First-principles data

a single Fe adatom on bare NiAl(110) by transition-state theory on r²SCAN+rVV10 (remark: this method missed its lab check on barriers) → hop frequency per pathway in the second easiest direction at 25 °C 280 s⁻¹, hop frequency per pathway in the second easiest direction at 100 °C 29000 s⁻¹, hop frequency per pathway in the second easiest direction at 250 °C 5.8e+06 s⁻¹, hop frequency per pathway in the second easiest direction at 400 °C 1.1e+08 s⁻¹
the reaction Ir(acac)3* → Ir(CH3C(O)CC(CH3)O)(acac)2* + H* on Ir(211) precovered with 5.5 NH per nm², 1.82 nm² cell, acac: acetylacetonate by RPBE//rev-vdW-DF2 (remark: the layer rearranges into a higher form than its reference, and a lower one may exist; the search may have missed a lower arrangement of the layer) → ETS(covered) − ETS(clean), both relative to the gas phase 1.55 eV
Al7BN8 [Cm], Se_N defect, ordered alloy, substitution at a 2a site surrounded by 1 boron and 3 aluminum atoms on average 1.83 Å away, atoms exchanged with the pure elemental phases by hybrid DFT (HSE06) (remark: a lower state may be missing; not checked against measurements) → formation energy with the Fermi level at midgap 3.25 eV, thermodynamically stable charge state at EF = E_VBM + Eg/2 1 e, defect formation energy at the valence band maximum (q = +1) 0.73 eV
Ta_Nb substitutional defect in amorphous Ni60Nb40, mean of the per-site values by DFT (r2SCAN) (remark: a learned potential made the glass) → Bader effective charge of Ta, positive for electron loss 0.81 e, Ta Bader volume 15.8 Å3, Ta magnetic moment 0 μB, distance from Ta to its nearest neighbor 2.60 Å
C [Fd-3m], Ba on C's site, charge -2, no free-carrier scattering, 1e20 defects/cm³ by r²SCAN + T-matrix and Boltzmann transport (remark: this method missed its lab check on dopants that give free carriers) → mean defect-induced phonon scattering rate at 4 THz 97 ns⁻¹, mean defect-induced phonon scattering rate at 6 THz 130 ns⁻¹, mean defect-induced phonon scattering rate at 8 THz 53 ns⁻¹, mean defect-induced phonon scattering rate at 12 THz 69 ns⁻¹, mean defect-induced phonon scattering rate at 16 THz 140 ns⁻¹, mean defect-induced phonon scattering rate at 24 THz 190 ns⁻¹
wurtzite ZnO [P63mc], N on O's site next to a vacancy of Zn, net spin 1 μB at charge 0 and 2 μB at charge -1, in a metastable form at charge 0 by DD-r²SCAN (remark: one charge is never the lowest (negative U); may be a broken-symmetry spin state) → mass-weighted displacement ΔQ between charge states 0 and -1 2.69 amu^½ Å, maximum atomic displacement between charge states 0 and -1 0.17 Å
gaseous MnCp(CO)(PH3), name: carbonyl(cyclopentadienyl)(phosphine)manganese by ωB97M-V//ωB97X-D3(BJ) (remark: a ground state's spin is unsure) → change in electronic energy from triplet to quintet 0.40 eV
orthorhombic perovskite lead zirconate [Pbam], Co_Zr defect, optimal growth conditions for doping, Co at -1.77 eV and Zr at -9.04 eV on a chemical-potential scale where the pure elements are 0 by r²SCAN with HSE06 band edges (remark: an unsure finite-size correction; not checked against measurements) → defect formation energy at the valence band maximum (q = +7) -1.64 eV